First-principles data

1T-HfS$_2$
functional: PBE+D3(BJ)
bulk modulus B$_0$: 41 GPa
expt.: bulk modulus 31.9 GPa

CuAu-ordered In$_{0.5}$Ga$_{0.5}$Sb, superlattice period 1 + 1
functional: DFT (PBE)
bulk modulus B$_0$: 40 GPa

sodium lithium titanium oxide NaLiTi$_4$O$_6$ (space group P$\bar{3}$m1), superlattice period 1 + 1
functional: SevenNet-l3i5 (machine-learned potential)
bulk modulus B$_0$: 126 GPa

TaMoW$_6$ intermetallic (space group R$\bar{3}$m), superlattice period 1 + 1
functional: PET-OMAD-S (machine-learned potential)
bulk modulus B$_0$: 276 GPa

MoZrGe$_2$Si$_2$ (space group Amm2)
functional: PET-OMAD-S (machine-learned potential)
bulk modulus B$_0$: 147 GPa

diamond cubic Si
functional: LAK
bulk modulus B$_0$: 97 GPa
expt.: bulk modulus 97.83 GPa (single crystal, from single-crystal elastic constants)

SiGeTeS$_3$ (space group P1), superlattice period 1 + 1
functional: PET-MAD-S 1.6+D3(BJ) (machine-learned potential)
bulk modulus B$_0$: 27 GPa

Li2Ag3Au3 (space group P-3m1), 2 + 2 superlattice
functional: PET-MAD-S 1.6 (machine-learned potential)
bulk modulus B$_0$: 84 GPa

Ag2Se (space group Fm-3m)
functional: DFT (PBEsol)
bulk modulus B$_0$: 73 GPa

MoWB4 (space group P-3m1), 4 + 4 superlattice
functional: PET-MAD-S 1.6 (machine-learned potential)
bulk modulus B$_0$: 262 GPa

zincblende GaAs
functional: DFT-LDA
bulk modulus B$_0$: 76 GPa
expt.: bulk modulus 75.2 GPa (300 K)

AlW$_2$ intermetallic (space group Fmmm)
functional: EAM (force field)
remark: doubtful: it relaxed to a cell whose proportions differ from the given one's by over 8%
bulk modulus B$_0$: 149 GPa

yttrium tantalum germanide YTaGe$_2$ (space group Pmc2$_1$)
functional: MACE-MPA-0 (machine-learned potential)
bulk modulus B$_0$: 131 GPa

lanthanum lutetium tantalum oxide LaLuTa$_2$O$_8$ (space group C2), superlattice period 1 + 1
functional: SevenNet-0 (machine-learned potential)
bulk modulus B$_0$: 139 GPa

PdIrCo2Si4 (space group Pm), 1 + 1 superlattice
functional: PET-OMat-S (machine-learned potential)
bulk modulus B$_0$: 176 GPa

Nb$_6$InPt intermetallic (space group P$\bar{4}$m2), superlattice period 2 + 2
functional: SevenNet-l3i5 (machine-learned potential)
bulk modulus B$_0$: 175 GPa